## LaScAlN₃ in I4mm, #107, keeping the YScAlN₃ lattice
GGA-PBEsol results
calculated band gap: 0.00 eV

## MgSn2O5 in Cmcm, +2% uniaxial strain along [010], other dimensions held
GGA-PBEsol results
mean electron effective mass: 0.26 m_e

## AgInO₂ in R-3m, #166, keeping the NaInO₂ lattice
DFT-LDA results
remark: doubtful
density of states within about 0.2 eV of the Fermi level: 0.101 states/eV per atom

## Sr₃HfZr₂O₉ in P4/mmm, #123, +2% [001] uniaxial strain
r²SCAN results
mean electron effective mass: 0.52 m_e